Relaxed structures from a DFT study of these cases:
- a 2-atom Mn cluster on hydroxylated monoclinic HfO2(-111), with 2.3 terminal OH and 2.3 bridging OH per nm²
- a single Mn adatom on hydroxylated monoclinic HfO2(-111), with 2.3 terminal OH and 2.3 bridging OH per nm²
- a 3-atom Mn cluster on hydroxylated monoclinic HfO2(-111), with 2.3 terminal OH and 2.3 bridging OH per nm²
- a 4-atom Mn cluster on hydroxylated monoclinic HfO2(-111), with 2.3 terminal OH and 2.3 bridging OH per nm²
- a 5-atom Mn cluster on hydroxylated monoclinic HfO2(-111), with 2.3 terminal OH and 2.3 bridging OH per nm²
- a 6-atom Mn cluster on hydroxylated monoclinic HfO2(-111), with 2.3 terminal OH and 2.3 bridging OH per nm²

They can include metastable forms and reference structures, such as a clean host or a free molecule. Learned potentials proposed many of the starting structures, and made any amorphous part.

A slab (H12Hf36MnO78, net moment 5 μB), relaxed in r2SCAN+rVV10 with the first 45 atoms held:
127
Lattice="11.8704 0 0 -4.9449 11.0328 0 0 0 29.8" pbc="T T F"
H 5.752 0.768 2.002
H 0.146 4.445 2.002
H 6.412 8.123 2.002
O 6.536 0.736 2.554
O 0.931 4.414 2.554
O 7.197 8.091 2.554
H 7.313 2.318 2.788
H 1.708 5.995 2.788
H -3.897 9.673 2.788
O 7.826 3.063 3.194
O 2.221 6.74 3.194
O -3.384 10.418 3.194
O 10.59 0.437 3.717
O 4.985 4.115 3.717
O -0.62 7.792 3.717
O 4.18 0.523 3.891
O -1.425 4.201 3.891
O 4.84 7.878 3.891
O 1.743 1.993 4.308
Hf 9.5 2.306 4.263
O 8.008 5.67 4.308
Hf 3.895 5.984 4.263
O 2.403 9.348 4.308
Hf -1.71 9.662 4.263
Hf 6.26 0.164 4.484
O 8.253 0.694 4.527
Hf 3.756 2.563 4.467
Hf 0.655 3.842 4.484
O 2.648 4.372 4.527
Hf -1.849 6.241 4.467
Hf 6.92 7.519 4.484
O -2.957 8.05 4.527
Hf 4.416 9.918 4.467
Hf 0.508 0.409 4.787
Hf 6.773 4.087 4.787
Hf 1.168 7.764 4.787
O 5.818 2.115 5.187
O 0.212 5.793 5.187
O 6.478 9.47 5.187
O -0.556 2.245 5.378
O 5.71 5.923 5.378
O 0.105 9.6 5.378
O 8.502 3.201 5.728
O 2.897 6.879 5.728
O -2.708 10.556 5.728
O 3.696 2.769 6.433
O -1.905 6.446 6.434
O 4.356 10.109 6.435
O 6.613 0.141 6.786
O 1.008 3.823 6.788
O 7.267 7.504 6.793
O 0.208 0.298 6.939
O 6.47 3.98 6.94
O 0.866 7.653 6.938
Hf 5.492 1.976 7.29
Hf -0.114 5.655 7.298
Hf 6.151 9.331 7.297
Hf -0.267 2.276 7.546
Hf 0.39 9.628 7.545
O 4.225 0.411 7.611
O -1.377 4.09 7.622
Hf 5.996 5.954 7.576
O 9.625 1.682 7.668
Hf 8.511 3.494 7.744
O 4.019 5.358 7.68
O 4.886 7.769 7.658
O -1.587 9.037 7.674
Hf 2.906 7.165 7.755
Hf -2.698 10.85 7.751
Hf 8.36 0.122 7.98
Hf 2.753 3.797 7.988
Hf -2.852 7.473 7.985
O 8.051 5.473 8.344
O 1.771 1.795 8.36
O 2.431 9.139 8.366
O 7.234 1.959 8.491
O 1.633 5.629 8.502
O -3.975 9.306 8.511
O 4.548 2.998 8.836
O -1.056 6.688 8.845
O 5.221 10.377 8.843
O -0.285 2.519 9.58
O 5.993 6.174 9.605
O 0.372 9.883 9.575
O 8.796 3.519 9.917
O -2.406 10.874 9.919
O 3.183 7.176 9.965
O 8.026 0.005 10.06
O 2.431 3.658 10.094
O -3.185 7.331 10.086
Hf 1.469 1.679 10.513
Hf 7.732 5.343 10.486
Hf 2.11 9.041 10.51
O 5.601 1.371 10.723
O -0.002 5.064 10.716
Hf 7.591 1.923 10.81
Hf 4.497 3.162 10.797
Hf 1.975 5.592 10.843
Hf -1.113 6.885 10.808
O 6.268 8.779 10.772
Hf -3.61 9.279 10.809
Hf 5.158 10.611 10.8
O 0.257 0.1 11.021
Hf -1.26 3.473 11.035
O 6.51 3.758 11.048
Hf 4.972 7.266 11.036
O 0.892 7.445 11.007
Hf -0.605 10.812 11.042
O 9.661 1.582 11.412
O 4.107 5.161 11.443
O -1.547 8.92 11.407
O 3.911 9.099 11.518
O 3.265 1.64 11.573
O -2.33 5.331 11.562
O 0.414 2.716 12.097
O 6.732 6.344 12.126
O 1.073 10.064 12.098
H 0.924 3.453 12.523
H 7.229 7.122 12.522
H 1.591 10.813 12.502
O 7.295 1.311 12.726
O 7.981 8.617 12.722
O 1.663 5.035 12.754
H 8.061 1.276 13.304
Mn 5.058 5.607 13.277
H -3.109 8.579 13.281
H 2.362 5.068 13.419

A slab (H12Hf36MnO78, net moment 5 μB), relaxed in PBEsol with the first 45 atoms held:
127
Lattice="11.8704 0 0 -4.9449 11.0328 0 0 0 29.8" pbc="T T F"
H 5.752 0.768 2.002
H 0.146 4.445 2.002
H 6.412 8.123 2.002
O 6.536 0.736 2.554
O 0.931 4.414 2.554
O 7.197 8.091 2.554
H 7.313 2.318 2.788
H 1.708 5.995 2.788
H -3.897 9.673 2.788
O 7.826 3.063 3.194
O 2.221 6.74 3.194
O -3.384 10.418 3.194
O 10.59 0.437 3.717
O 4.985 4.115 3.717
O -0.62 7.792 3.717
O 4.18 0.523 3.891
O -1.425 4.201 3.891
O 4.84 7.878 3.891
O 1.743 1.993 4.308
Hf 9.5 2.306 4.263
O 8.008 5.67 4.308
Hf 3.895 5.984 4.263
O 2.403 9.348 4.308
Hf -1.71 9.662 4.263
Hf 6.26 0.164 4.484
O 8.253 0.694 4.527
Hf 3.756 2.563 4.467
Hf 0.655 3.842 4.484
O 2.648 4.372 4.527
Hf -1.849 6.241 4.467
Hf 6.92 7.519 4.484
O -2.957 8.05 4.527
Hf 4.416 9.918 4.467
Hf 0.508 0.409 4.787
Hf 6.773 4.087 4.787
Hf 1.168 7.764 4.787
O 5.818 2.115 5.187
O 0.212 5.793 5.187
O 6.478 9.47 5.187
O -0.556 2.245 5.378
O 5.71 5.923 5.378
O 0.105 9.6 5.378
O 8.502 3.201 5.728
O 2.897 6.879 5.728
O -2.708 10.556 5.728
O 3.698 2.774 6.432
O -1.903 6.451 6.433
O 4.359 10.115 6.434
O 6.614 0.146 6.787
O 1.009 3.827 6.789
O 7.268 7.508 6.793
O 0.211 0.3 6.936
O 6.474 3.981 6.938
O 0.869 7.655 6.935
Hf 5.49 1.973 7.284
Hf -0.115 5.652 7.291
Hf 6.15 9.328 7.29
Hf -0.264 2.28 7.545
Hf 0.394 9.633 7.543
O 4.221 0.411 7.601
O -1.38 4.09 7.612
Hf 6 5.959 7.572
O 4.881 7.77 7.642
O 9.627 1.687 7.675
Hf 8.506 3.497 7.747
O 4.021 5.362 7.688
O -1.585 9.04 7.682
Hf 2.901 7.167 7.755
Hf -2.701 10.851 7.753
Hf 8.363 0.128 7.982
Hf 2.756 3.802 7.992
Hf -2.849 7.478 7.987
O 8.046 5.476 8.347
O 1.764 1.797 8.362
O 2.424 9.143 8.367
O 7.233 1.958 8.494
O 1.632 5.63 8.506
O -3.976 9.306 8.514
O 4.547 2.991 8.831
O -1.055 6.684 8.84
O 5.222 10.374 8.837
O -0.287 2.537 9.576
O 5.993 6.197 9.599
O 0.37 9.898 9.572
O 8.793 3.524 9.92
O -2.408 10.878 9.919
O 3.181 7.186 9.963
O 8.033 0.009 10.056
O 2.434 3.661 10.089
O -3.178 7.338 10.08
Hf 1.465 1.686 10.516
Hf 7.725 5.351 10.493
Hf 2.105 9.047 10.514
O 5.604 1.382 10.731
O -0.001 5.077 10.728
Hf 7.595 1.93 10.799
Hf 4.494 3.162 10.792
Hf 1.979 5.599 10.835
Hf -1.117 6.886 10.801
O 6.271 8.795 10.78
Hf -3.604 9.288 10.796
Hf 5.157 10.614 10.793
O 0.257 0.106 11.026
Hf -1.254 3.477 11.04
Hf 4.978 7.276 11.027
O 0.891 7.449 11.013
Hf -0.599 10.816 11.048
O 6.508 3.763 11.052
O 9.658 1.588 11.418
O 4.105 5.169 11.432
O -1.552 8.927 11.416
O 3.914 9.103 11.515
O 3.266 1.644 11.564
O -2.33 5.339 11.553
O 0.423 2.738 12.088
O 6.728 6.371 12.118
O 1.083 10.085 12.086
H 0.952 3.515 12.49
H 7.247 7.196 12.497
H 1.618 10.877 12.469
O 7.299 1.24 12.701
O 1.68 4.96 12.731
O 7.975 8.547 12.696
Mn 5.045 5.658 13.214
H -3.09 8.478 13.234
H 8.09 1.176 13.261
H 2.424 4.969 13.371

A slab (H12Hf36MnO78, net moment 5 μB), relaxed in rev-vdW-DF2 with the first 45 atoms held:
127
Lattice="11.8704 0 0 -4.9449 11.0328 0 0 0 29.8" pbc="T T F"
H 5.752 0.768 2.002
H 0.146 4.445 2.002
H 6.412 8.123 2.002
O 6.536 0.736 2.554
O 0.931 4.414 2.554
O 7.197 8.091 2.554
H 7.313 2.318 2.788
H 1.708 5.995 2.788
H -3.897 9.673 2.788
O 7.826 3.063 3.194
O 2.221 6.74 3.194
O -3.384 10.418 3.194
O 10.59 0.437 3.717
O 4.985 4.115 3.717
O -0.62 7.792 3.717
O 4.18 0.523 3.891
O -1.425 4.201 3.891
O 4.84 7.878 3.891
O 1.743 1.993 4.308
Hf 9.5 2.306 4.263
O 8.008 5.67 4.308
Hf 3.895 5.984 4.263
O 2.403 9.348 4.308
Hf -1.71 9.662 4.263
Hf 6.26 0.164 4.484
O 8.253 0.694 4.527
Hf 3.756 2.563 4.467
Hf 0.655 3.842 4.484
O 2.648 4.372 4.527
Hf -1.849 6.241 4.467
Hf 6.92 7.519 4.484
O -2.957 8.05 4.527
Hf 4.416 9.918 4.467
Hf 0.508 0.409 4.787
Hf 6.773 4.087 4.787
Hf 1.168 7.764 4.787
O 5.818 2.115 5.187
O 0.212 5.793 5.187
O 6.478 9.47 5.187
O -0.556 2.245 5.378
O 5.71 5.923 5.378
O 0.105 9.6 5.378
O 8.502 3.201 5.728
O 2.897 6.879 5.728
O -2.708 10.556 5.728
O 3.692 2.769 6.448
O -1.909 6.446 6.448
O 4.352 10.109 6.45
O 6.617 0.141 6.803
O 1.012 3.823 6.804
O 7.27 7.503 6.809
O 0.207 0.295 6.955
O 6.47 3.977 6.957
O 0.867 7.65 6.955
Hf 5.491 1.975 7.306
Hf -0.115 5.654 7.313
Hf 6.15 9.33 7.312
O 4.222 0.409 7.636
Hf -0.265 2.275 7.572
O -1.38 4.087 7.645
Hf 5.999 5.953 7.602
Hf 0.393 9.628 7.571
O 9.624 1.675 7.684
O 4.019 5.352 7.696
O 4.882 7.766 7.678
O -1.588 9.031 7.69
Hf 8.505 3.488 7.765
Hf 2.9 7.158 7.773
Hf -2.704 10.843 7.771
Hf 8.359 0.116 8.015
Hf 2.752 3.791 8.024
Hf -2.853 7.467 8.019
O 1.768 1.791 8.394
O 8.048 5.469 8.38
O 2.429 9.135 8.402
O 7.229 1.951 8.528
O 1.628 5.623 8.539
O -3.98 9.299 8.548
O 4.552 2.991 8.875
O -1.052 6.683 8.883
O 5.226 10.37 8.882
O -0.294 2.509 9.621
O 5.981 6.167 9.646
O 0.364 9.875 9.617
O 8.798 3.511 9.958
O 3.187 7.168 10.006
O -2.404 10.866 9.958
O 2.43 3.65 10.143
O -3.185 7.324 10.134
O 3.082 11.028 10.11
Hf 7.729 5.335 10.54
Hf 1.468 1.67 10.563
Hf 2.109 9.032 10.561
O 5.602 1.361 10.776
Hf 4.496 3.154 10.85
O -0.002 5.052 10.762
O 6.267 8.764 10.822
Hf 7.593 1.916 10.873
Hf 1.975 5.584 10.907
Hf -1.116 6.871 10.858
Hf -3.607 9.272 10.87
Hf 5.156 10.597 10.852
O 0.256 0.091 11.088
Hf -1.261 3.459 11.099
O 6.509 3.751 11.108
Hf 4.972 7.248 11.099
O 0.891 7.438 11.073
Hf -0.606 10.8 11.106
O 9.658 1.57 11.485
O 4.1 5.157 11.516
O -1.55 8.91 11.479
O 3.262 1.63 11.642
O -2.332 5.319 11.631
O 3.91 9.081 11.594
O 0.418 2.707 12.164
O 6.733 6.34 12.193
O 1.078 10.055 12.163
H 0.932 3.456 12.596
H 7.238 7.132 12.594
H 1.601 10.816 12.574
O 7.289 1.296 12.8
O 1.651 5.021 12.827
O 7.972 8.609 12.796
H 8.061 1.261 13.386
Mn 5.026 5.653 13.361
H -3.112 8.571 13.365
H 2.358 5.068 13.501

A slab (H12Hf36Mn2O78), relaxed in r2SCAN+rVV10 with the first 45 atoms held:
128
Lattice="11.8704 0 0 -4.9449 11.0328 0 0 0 29.8" pbc="T T F"
H 5.752 0.768 2.002
H 0.146 4.445 2.002
H 6.412 8.123 2.002
O 6.536 0.736 2.554
O 0.931 4.414 2.554
O 7.197 8.091 2.554
H 7.313 2.318 2.788
H 1.708 5.995 2.788
H -3.897 9.673 2.788
O 7.826 3.063 3.194
O 2.221 6.74 3.194
O -3.384 10.418 3.194
O 10.59 0.437 3.717
O 4.985 4.115 3.717
O -0.62 7.792 3.717
O 4.18 0.523 3.891
O -1.425 4.201 3.891
O 4.84 7.878 3.891
O 1.743 1.993 4.308
Hf 9.5 2.306 4.263
O 8.008 5.67 4.308
Hf 3.895 5.984 4.263
O 2.403 9.348 4.308
Hf -1.71 9.662 4.263
Hf 6.26 0.164 4.484
O 8.253 0.694 4.527
Hf 3.756 2.563 4.467
Hf 0.655 3.842 4.484
O 2.648 4.372 4.527
Hf -1.849 6.241 4.467
Hf 6.92 7.519 4.484
O -2.957 8.05 4.527
Hf 4.416 9.918 4.467
Hf 0.508 0.409 4.787
Hf 6.773 4.087 4.787
Hf 1.168 7.764 4.787
O 5.818 2.115 5.187
O 0.212 5.793 5.187
O 6.478 9.47 5.187
O -0.556 2.245 5.378
O 5.71 5.923 5.378
O 0.105 9.6 5.378
O 8.502 3.201 5.728
O 2.897 6.879 5.728
O -2.708 10.556 5.728
O 3.697 2.776 6.438
O -1.89 6.458 6.431
O 4.358 10.135 6.434
O 6.617 0.161 6.796
O 1.023 3.827 6.811
O 7.269 7.511 6.784
O 0.199 0.299 6.937
O 0.871 7.651 6.946
O 6.467 3.977 6.951
Hf 5.478 1.99 7.314
Hf -0.107 5.651 7.291
Hf 6.149 9.334 7.291
Hf 0.394 9.644 7.54
O 4.215 0.404 7.583
Hf -0.268 2.281 7.551
O -1.379 4.091 7.591
Hf 5.988 5.964 7.582
O 4.871 7.771 7.589
O 9.623 1.683 7.681
Hf 8.512 3.5 7.734
O 4.013 5.353 7.715
Hf 2.914 7.176 7.746
O -1.575 9.032 7.689
Hf -2.703 10.84 7.752
Hf 8.359 0.124 7.991
Hf 2.785 3.761 8.029
Hf -2.852 7.483 7.969
O 8.063 5.489 8.304
O 2.428 9.16 8.343
O 1.75 1.773 8.362
O 7.237 1.966 8.533
O 1.629 5.63 8.545
O -3.986 9.306 8.502
O 4.52 2.91 8.881
O -1.051 6.655 8.851
O 5.198 10.34 8.854
O -0.297 2.559 9.593
O 6.018 6.276 9.582
O 0.406 9.967 9.574
O 8.84 3.541 9.89
O 3.188 7.252 9.93
O -2.396 10.846 9.915
O 8.007 0.012 10.096
O 2.367 3.618 10.13
O -3.157 7.364 10.067
Hf 7.746 5.391 10.422
Hf 1.461 1.655 10.496
Hf 2.146 9.063 10.482
Hf 1.981 5.634 10.726
Hf 7.617 1.999 10.767
O 6.474 3.829 10.802
Hf -1.119 6.895 10.803
Hf -3.625 9.271 10.844
Hf 5.156 10.578 10.812
Hf 4.444 3.156 10.944
O 0.003 5.073 10.856
O 6.27 8.763 10.86
O 0.246 0.09 11.003
O 5.674 1.37 10.975
O 0.896 7.461 11.004
Hf -1.28 3.474 11.063
Hf 4.955 7.219 11.129
Hf -0.609 10.819 11.056
O 4.012 5.207 11.221
O 9.643 1.534 11.392
O -1.522 8.924 11.449
O -2.338 5.358 11.545
O 3.905 9.085 11.545
O 3.215 1.575 11.587
O 0.391 2.663 12.134
O 6.765 6.262 12.085
O 1.037 9.969 12.145
H 0.962 3.314 12.573
H 7.237 6.975 12.58
O 7.73 2.784 12.74
O 1.957 5.24 12.812
O -3.843 8.636 12.761
H 0.828 9.256 12.758
Mn 6.156 4.1 13.102
H -3.038 8.62 13.284
H 8.258 2.31 13.389
H 1.227 5.533 13.362
Mn 3.966 5.522 13.373

A slab (H12Hf36Mn2O78), relaxed in r2SCAN+rVV10 with the first 45 atoms held:
128
Lattice="11.8704 0 0 -4.9449 11.0328 0 0 0 29.8" pbc="T T F"
H 5.752 0.768 2.002
H 0.146 4.445 2.002
H 6.412 8.123 2.002
O 6.536 0.736 2.554
O 0.931 4.414 2.554
O 7.197 8.091 2.554
H 7.313 2.318 2.788
H 1.708 5.995 2.788
H -3.897 9.673 2.788
O 7.826 3.063 3.194
O 2.221 6.74 3.194
O -3.384 10.418 3.194
O 10.59 0.437 3.717
O 4.985 4.115 3.717
O -0.62 7.792 3.717
O 4.18 0.523 3.891
O -1.425 4.201 3.891
O 4.84 7.878 3.891
O 1.743 1.993 4.308
Hf 9.5 2.306 4.263
O 8.008 5.67 4.308
Hf 3.895 5.984 4.263
O 2.403 9.348 4.308
Hf -1.71 9.662 4.263
Hf 6.26 0.164 4.484
O 8.253 0.694 4.527
Hf 3.756 2.563 4.467
Hf 0.655 3.842 4.484
O 2.648 4.372 4.527
Hf -1.849 6.241 4.467
Hf 6.92 7.519 4.484
O -2.957 8.05 4.527
Hf 4.416 9.918 4.467
Hf 0.508 0.409 4.787
Hf 6.773 4.087 4.787
Hf 1.168 7.764 4.787
O 5.818 2.115 5.187
O 0.212 5.793 5.187
O 6.478 9.47 5.187
O -0.556 2.245 5.378
O 5.71 5.923 5.378
O 0.105 9.6 5.378
O 8.502 3.201 5.728
O 2.897 6.879 5.728
O -2.708 10.556 5.728
O 3.712 2.775 6.433
O -1.907 6.45 6.433
O 4.353 10.123 6.437
O 6.626 0.153 6.805
O 1.004 3.827 6.787
O 7.275 7.509 6.794
O 0.205 0.301 6.946
O 6.476 3.973 6.947
O 0.86 7.654 6.936
Hf 5.498 1.976 7.293
Hf -0.113 5.654 7.293
Hf 6.14 9.343 7.309
Hf 5.999 5.959 7.547
Hf 0.393 9.635 7.542
O 4.227 0.414 7.597
Hf -0.275 2.281 7.583
O -1.387 4.092 7.606
O 4.88 7.758 7.606
O 9.616 1.679 7.696
Hf 8.522 3.498 7.75
O 4.027 5.35 7.684
Hf 2.905 7.16 7.75
O -1.586 9.04 7.681
Hf -2.698 10.86 7.738
Hf 8.387 0.092 8.019
Hf 2.751 3.796 7.978
Hf -2.85 7.476 7.981
O 1.79 1.808 8.329
O 8.039 5.48 8.351
O 2.417 9.133 8.356
O 7.237 1.953 8.543
O 1.621 5.625 8.498
O -3.974 9.32 8.518
O -1.064 6.673 8.848
O 4.548 2.971 8.857
O 5.197 10.307 8.864
O -0.274 2.542 9.595
O 5.998 6.233 9.582
O 0.368 9.912 9.581
O 8.806 3.561 9.939
O 3.197 7.171 9.908
O -2.394 10.886 9.902
O 2.438 3.68 10.078
O -3.191 7.365 10.088
O 3.035 10.979 10.124
Hf 1.456 1.714 10.469
Hf 7.745 5.366 10.496
Hf 2.121 9.012 10.489
Hf 7.597 1.958 10.741
Hf 4.485 3.22 10.811
O -0.006 5.108 10.827
Hf 1.98 5.603 10.832
Hf -1.11 6.911 10.807
O 6.292 8.72 10.84
Hf -3.603 9.322 10.754
O 5.618 1.401 10.865
Hf 5.098 10.503 10.919
O 0.252 0.117 10.986
O 6.499 3.779 10.973
Hf 4.993 7.132 11.046
O 0.896 7.461 10.992
Hf -0.607 10.836 11.042
Hf -1.289 3.543 11.139
O 9.641 1.516 11.252
O 4.076 5.24 11.42
O -1.58 8.934 11.429
O 3.265 1.661 11.558
O -2.361 5.422 11.557
O 3.875 8.927 11.574
O 0.508 2.698 12.062
O 6.664 6.33 12.137
O 1.057 10.027 12.124
H 0.98 3.403 12.562
H 1.62 10.681 12.567
H 7.166 6.964 12.663
O 7.605 1.601 12.824
O 1.756 5.058 12.768
O -3.828 9.39 12.868
H 2.554 5.043 13.302
Mn 6.696 10.935 13.267
Mn 9.664 1.736 13.369
H 6.905 1.93 13.394
H -3.019 9.222 13.361

A slab (H12Hf36Mn2O78), relaxed in r2SCAN+rVV10 with the first 45 atoms held:
128
Lattice="11.8704 0 0 -4.9449 11.0328 0 0 0 29.8" pbc="T T F"
H 5.752 0.768 2.002
H 0.146 4.445 2.002
H 6.412 8.123 2.002
O 6.536 0.736 2.554
O 0.931 4.414 2.554
O 7.197 8.091 2.554
H 7.313 2.318 2.788
H 1.708 5.995 2.788
H -3.897 9.673 2.788
O 7.826 3.063 3.194
O 2.221 6.74 3.194
O -3.384 10.418 3.194
O 10.59 0.437 3.717
O 4.985 4.115 3.717
O -0.62 7.792 3.717
O 4.18 0.523 3.891
O -1.425 4.201 3.891
O 4.84 7.878 3.891
O 1.743 1.993 4.308
Hf 9.5 2.306 4.263
O 8.008 5.67 4.308
Hf 3.895 5.984 4.263
O 2.403 9.348 4.308
Hf -1.71 9.662 4.263
Hf 6.26 0.164 4.484
O 8.253 0.694 4.527
Hf 3.756 2.563 4.467
Hf 0.655 3.842 4.484
O 2.648 4.372 4.527
Hf -1.849 6.241 4.467
Hf 6.92 7.519 4.484
O -2.957 8.05 4.527
Hf 4.416 9.918 4.467
Hf 0.508 0.409 4.787
Hf 6.773 4.087 4.787
Hf 1.168 7.764 4.787
O 5.818 2.115 5.187
O 0.212 5.793 5.187
O 6.478 9.47 5.187
O -0.556 2.245 5.378
O 5.71 5.923 5.378
O 0.105 9.6 5.378
O 8.502 3.201 5.728
O 2.897 6.879 5.728
O -2.708 10.556 5.728
O 3.703 2.771 6.433
O -1.91 6.43 6.436
O 4.355 10.127 6.436
O 6.617 0.147 6.794
O 1.003 3.825 6.792
O 7.269 7.502 6.784
O 0.206 0.298 6.94
O 6.465 3.977 6.936
O 0.87 7.655 6.942
Hf 5.496 1.977 7.301
Hf -0.117 5.652 7.299
Hf 6.146 9.334 7.291
Hf 5.991 5.953 7.54
Hf 0.396 9.633 7.547
O 4.229 0.411 7.617
Hf -0.268 2.269 7.565
O 4.882 7.765 7.622
O 9.623 1.682 7.672
Hf 8.505 3.488 7.749
O -1.373 4.088 7.663
O 4.014 5.358 7.681
O -1.583 9.034 7.67
Hf -2.696 10.848 7.745
Hf 2.904 7.172 7.755
Hf 8.355 0.132 8.009
Hf 2.75 3.789 7.985
Hf -2.852 7.478 7.975
O 1.792 1.791 8.341
O 8.024 5.471 8.351
O 2.434 9.152 8.37
O 7.24 1.962 8.506
O 1.623 5.626 8.516
O -3.976 9.308 8.497
O -1.05 6.698 8.846
O 5.208 10.355 8.841
O 4.537 2.994 8.85
O -0.277 2.43 9.595
O 5.974 6.195 9.582
O 0.381 9.892 9.58
O 8.805 3.547 9.922
O 3.192 7.193 9.926
O -2.407 10.869 9.917
O 8.04 0.002 10.117
O 2.402 3.649 10.089
O -3.179 7.34 10.062
Hf 1.464 1.644 10.494
Hf 7.702 5.364 10.494
Hf 2.134 9.047 10.516
O 6.263 8.706 10.727
O 5.62 1.402 10.762
Hf 4.481 3.203 10.809
O -0.044 5.105 10.775
Hf 1.976 5.596 10.805
Hf -1.103 6.955 10.805
Hf -3.618 9.269 10.807
Hf 5.162 10.511 10.803
Hf 7.612 1.962 10.933
Hf -1.297 3.546 10.985
O 6.477 3.785 10.976
Hf 4.989 7.127 11.047
O 0.908 7.461 11.01
Hf -0.586 10.842 11.038
O 0.258 0.051 11.053
O 4.038 5.239 11.412
O -1.549 8.94 11.416
O 9.745 1.443 11.462
O 3.27 1.649 11.565
O 3.925 8.987 11.581
O -2.392 5.493 11.684
O 0.445 2.639 12.129
O 6.675 6.373 12.111
O 1.071 10.061 12.103
H 0.935 3.421 12.514
H 7.191 7.141 12.492
H 1.581 10.792 12.542
O 1.681 4.957 12.719
O 7.96 8.633 12.723
O 7.251 1.305 12.802
Mn 10.515 2.167 13.304
H 2.459 4.918 13.281
H -3.138 8.603 13.293
Mn 9.017 4.37 13.398
H 7.875 1.46 13.524

A slab (H12Hf36Mn2O78, net moment 10 μB), relaxed in r2SCAN+rVV10 with the first 45 atoms held:
128
Lattice="11.8704 0 0 -4.9449 11.0328 0 0 0 29.8" pbc="T T F"
H 5.752 0.768 2.002
H 0.146 4.445 2.002
H 6.412 8.123 2.002
O 6.536 0.736 2.554
O 0.931 4.414 2.554
O 7.197 8.091 2.554
H 7.313 2.318 2.788
H 1.708 5.995 2.788
H -3.897 9.673 2.788
O 7.826 3.063 3.194
O 2.221 6.74 3.194
O -3.384 10.418 3.194
O 10.59 0.437 3.717
O 4.985 4.115 3.717
O -0.62 7.792 3.717
O 4.18 0.523 3.891
O -1.425 4.201 3.891
O 4.84 7.878 3.891
O 1.743 1.993 4.308
Hf 9.5 2.306 4.263
O 8.008 5.67 4.308
Hf 3.895 5.984 4.263
O 2.403 9.348 4.308
Hf -1.71 9.662 4.263
Hf 6.26 0.164 4.484
O 8.253 0.694 4.527
Hf 3.756 2.563 4.467
Hf 0.655 3.842 4.484
O 2.648 4.372 4.527
Hf -1.849 6.241 4.467
Hf 6.92 7.519 4.484
O -2.957 8.05 4.527
Hf 4.416 9.918 4.467
Hf 0.508 0.409 4.787
Hf 6.773 4.087 4.787
Hf 1.168 7.764 4.787
O 5.818 2.115 5.187
O 0.212 5.793 5.187
O 6.478 9.47 5.187
O -0.556 2.245 5.378
O 5.71 5.923 5.378
O 0.105 9.6 5.378
O 8.502 3.201 5.728
O 2.897 6.879 5.728
O -2.708 10.556 5.728
O 3.697 2.754 6.436
O -1.908 6.447 6.434
O 4.364 10.124 6.434
O 6.611 0.157 6.799
O 1.004 3.823 6.785
O 7.275 7.502 6.786
O 0.203 0.298 6.939
O 6.473 3.971 6.941
O 0.863 7.655 6.943
Hf 5.487 1.977 7.299
Hf -0.115 5.66 7.295
Hf 6.155 9.332 7.295
Hf -0.273 2.276 7.546
Hf 5.999 5.953 7.546
O 4.225 0.413 7.643
O -1.383 4.091 7.614
O 4.891 7.764 7.619
Hf 0.39 9.634 7.579
O 9.616 1.683 7.676
Hf 8.514 3.499 7.747
O 4.022 5.353 7.665
Hf 2.91 7.163 7.741
O -1.585 9.04 7.689
Hf -2.697 10.849 7.76
Hf 8.362 0.111 7.986
Hf 2.751 3.796 7.98
Hf -2.85 7.474 7.988
O 2.459 9.146 8.327
O 1.759 1.796 8.356
O 8.035 5.474 8.353
O 7.232 1.954 8.535
O 1.629 5.63 8.492
O -3.971 9.307 8.503
O 4.553 3.01 8.848
O -1.061 6.682 8.846
O 5.212 10.364 8.846
O -0.309 2.522 9.581
O 5.981 6.194 9.58
O 0.413 9.858 9.605
O 8.798 3.529 9.916
O 3.201 7.179 9.91
O -2.432 10.887 9.952
O 2.41 3.674 10.062
O -3.191 7.328 10.086
O 3.088 11.008 10.089
Hf 1.447 1.685 10.508
Hf 7.733 5.363 10.512
Hf 2.132 8.99 10.463
O -0.019 5.058 10.736
O 6.258 8.739 10.724
O 5.599 1.389 10.794
Hf 7.585 1.939 10.764
Hf 4.481 3.228 10.808
Hf 1.975 5.593 10.808
Hf -1.118 6.891 10.811
Hf -3.62 9.281 10.814
Hf 5.153 10.554 10.809
O 0.221 0.093 11.019
Hf -1.27 3.473 11.046
O 6.514 3.766 11.02
Hf 5.006 7.143 11.038
O 0.901 7.428 11.004
Hf -0.634 10.852 11.104
O 9.603 1.578 11.442
O 4.051 5.243 11.415
O -1.541 8.902 11.385
O 3.233 1.726 11.525
O -2.348 5.337 11.579
O 3.938 8.999 11.557
O 0.394 2.711 12.104
O 6.681 6.392 12.102
O 1.256 10.014 12.112
H 1.949 10.69 12.274
H 0.916 3.453 12.51
H 7.198 7.136 12.509
O 1.689 4.997 12.731
O 7.961 8.698 12.736
O 7.247 1.339 12.799
H 8.05 1.372 13.331
H 2.472 4.952 13.285
H -3.135 8.708 13.306
Mn 5.468 0.44 13.725
Mn 1.308 10.643 16.398
